[HSE] tetragonal InNiAtO6 (space group P42nm): computed band gap = 0.81 eV
[r²SCAN] CaPdGa2Ge (space group Imm2): computed band gap = 0.00 eV
[r²SCAN] hexagonal GaCoU (space group P-62m): computed band gap = 0.00 eV [expt.: band gap = 0 eV (ZrNiAl type, a metal, no gap)]
[HSE] orthorhombic KCdO3C3N3 (space group Pnma): computed band gap = 5.73 eV
[HSE] tetragonal FeMnCaF6 (space group P42nm): computed band gap = 3.78 eV
[HSE] trigonal Ni2PbTl3F9 (space group P-3m1): computed band gap = 4.82 eV
[r²SCAN+rVV10] orthorhombic BiBa7Te5 (space group Cmcm): computed band gap = 0.00 eV
[HSE] rhombohedral Ru3S8 (space group R-3): computed band gap = 0.00 eV